Computed values

Ag₂BInS₄ [#82] by HSE06 (on a learned potential's structures, which DFT didn't relax again where its forces were small, with any size correction from that potential's own relaxations, and in HSE06's lattice) -> HSE06 hybrid-functional 3D percolation barrier for silver vacancy hopping 0.39 eV